DFT results

| Formula | Space group | System | Functional | Electronic density of states near the Fermi level (within about 0.2 eV) [states/eV per atom] | Strain energy per atom [meV atom⁻¹] | Average in-plane normal stress (+ tensile, − compressive) [GPa] |
|---|---|---|---|---|---|---|
| Si2CGe | Pmn21 | +0.75% biaxial strain in the (001) plane | TPSS | 0.112 | 1.014 | 1.551 |